[HSE12s] HfFePtAl (F-43m), neutral V_Hf defect, 32-atom simulation cell: near-Fermi-level density of states (DOS, window half-width ≈ 0.4 eV) = 0.268 states/eV per atom, electron spin polarization in an energy window around EF = 37.62 %, total spin magnetic moment of the cell = 20.56 μB, largest on-site spin moment = 2.883 μB
[DFT (LDA)] YTi2Al4 (I4/mmm), neutral N interstitial, 28-atom cell: near-Fermi-level density of states (DOS, window half-width ≈ 0.4 eV) = 0.800 states/eV per atom